First-principles data

orthorhombic CaBi2TaO8 (calcium bismuth tantalum oxide) (No. 65) | DFT-r2SCAN | incompressibility 148 GPa
monoclinic Sr-Mg-Zn compound SrMg9Zn3 (No. 12) | DFT-r2SCAN | incompressibility 42 GPa
double perovskite RuNiLa2O6 | r2SCAN+U | incompressibility 167 GPa
orthorhombic potassium trifluoroargentate(II) (No. 62) | DFT-r2SCAN | incompressibility 49 GPa
trigonal MnInGaF6 (manganese indium gallium fluoride) (No. 149) | r2SCAN+U | incompressibility 38 GPa
orthorhombic Sr-Ir-Al compound SrIr2Al3 (No. 63) | DFT-r2SCAN | incompressibility 111 GPa
tetragonal CaAu2O4 (calcium gold oxide) (No. 88) | DFT-r2SCAN | incompressibility 114 GPa
triclinic WS8Cl6 (No. 2) | r2SCAN+rVV10 | incompressibility 12 GPa
orthorhombic Nb-Mo-Ru compound Nb3MoRu (No. 63) | DFT-r2SCAN | incompressibility 227 GPa
monoclinic Hf-Zr-Fe compound Hf3Zr2Fe2 (No. 12) | DFT-r2SCAN | incompressibility 111 GPa
tetragonal Mg-Zr-In compound Mg2ZrIn (No. 123) | DFT-r2SCAN | incompressibility 71 GPa
trigonal Bi2In2Se5 (bismuth indium selenide) (No. 164) | r2SCAN+rVV10 | incompressibility 40 GPa
monoclinic Ba-Pd-Sn compound Ba2PdSn2 (No. 12) | DFT-r2SCAN | incompressibility 37 GPa
cubic Mg-Hf-Ni-Zn compound MgHfNiZn (No. 216) | DFT-r2SCAN | incompressibility 116 GPa
hexagonal Ba3Te2O9 (No. 194) | DFT-r2SCAN | incompressibility 76 GPa
tetragonal W-Fe-Al compound WFe5Al4 (No. 123) | DFT-r2SCAN | incompressibility 139 GPa
cubic Ba-Cu-Ga compound BaCuGa (No. 198) | DFT-r2SCAN | incompressibility 46 GPa
hexagonal ScRu6As4 (scandium ruthenium arsenide) (No. 187) | DFT-r2SCAN | incompressibility 222 GPa
monoclinic Ca2MnNb2O8 (calcium manganese niobium oxide) (No. 15) | r2SCAN+U | incompressibility 117 GPa
Pd3Au2Sn2 (C2/m) | DFT-r2SCAN | incompressibility 120 GPa
tetragonal Nb4CoAs (niobium cobalt arsenide) (No. 124) | DFT-r2SCAN | incompressibility 198 GPa
hexagonal yttrium oxycyanamide (No. 194) | DFT-r2SCAN | incompressibility 130 GPa
orthorhombic LaSc2O4 (lanthanum scandium oxide) (No. 63) | DFT-r2SCAN | incompressibility 171 GPa
cubic Zr-Ir-Ga compound Zr4Ir7Ga6 (No. 229) | DFT-r2SCAN | incompressibility 205 GPa
monoclinic Ba-Zn-Ga compound Ba4Zn2Ga3 (No. 12) | DFT-r2SCAN | incompressibility 24 GPa
cubic Y-Fe-Ga compound Y12Fe6Ga (No. 204) | DFT-r2SCAN | incompressibility 54 GPa
Np2Pt2In (P4/mbm) | DFT-r2SCAN | incompressibility 103 GPa
tetragonal Ca2RhIr3Sb4 (calcium rhodium iridium antimonide) (No. 115) | DFT-r2SCAN | incompressibility 121 GPa
rhombohedral BaNiSe2O8 (No. 148) | r2SCAN+U | incompressibility 55 GPa
Ni2PdGa3 (P4/mmm) | DFT-r2SCAN | incompressibility 172 GPa
tetragonal Y-Ag-Al compound YAg2Al2 (No. 139) | DFT-r2SCAN | incompressibility 88 GPa
Y2Pd3Al5 (Ibam) | DFT-r2SCAN | incompressibility 108 GPa